Computed values

r2SCAN+rVV10 predicts that a free-standing HfO2 slab (parent phase: polar orthorhombic Pca21, orientation: (111), cation layers: 6) (polar axis c, bare) (remark: not checked against measurements; includes the effect of the field from its faces' net charge) has an excess energy per surface area (mean of both faces, relative to the crystal) of 1.803 J/m² and an energy relative to the bulk monoclinic (P21/c) phase of 466.0 meV per cation. PBEsol on r2SCAN+rVV10 geometries predicts that a free-standing (001) slab of tetragonal (P42/nmc) ZrO2 with 6 cation layers (indexed on a 3.6 × 3.6 × 5.2 Å cell, with 1 NH3 taken up on each face per 26 Å² cell) (remark: not checked against measurements; the film left that phase as it relaxed, and what it became depends on the search) has an excess energy per surface area (mean of both faces, relative to the crystal and free NH3 at 0 K) of 0.658 J/m², an energy relative to the bulk monoclinic (P21/c) phase and free NH3 at 0 K of 255.5 meV per cation and an energy change from the bare film (per NH3 taken up, negative if favorable) of -1.123 eV. LDA on r2SCAN+rVV10 geometries predicts that a free-standing Hf0.5Zr0.5O2 slab (parent phase: polar orthorhombic Pca21, orientation: (100), cation layers: 2) (polar axis c, Hf and Zr in alternate planes, bare, faces named by its polarization as cut) (remark: not checked against measurements; the film left that phase as it relaxed, and what it became depends on the search) has an excess energy per surface area (mean of both faces, relative to the crystal) of 1.615 J/m², an energy relative to the bulk monoclinic (P21/c) phase of 1329.0 meV per cation and a vacuum level at the polarization's positive face minus that at its negative face of 0.00 eV.